Calculated properties

According to HSE06+D3, tetragonal Ga3LuN20O56 in I-4 has a theoretical band gap of 3.90 eV.
At the DFT-PBEsol level, the (211) surface of gamma-brass (Cu5Zn8) shows a surface energy σ of 1.57 J/m2.